First-principles data

crystal  space group  case  method  ΔE_sub [eV]
CaGa4O7  C2/c  Se substituting for O (site 1 of 4), 1 in 14  r²SCAN  4.01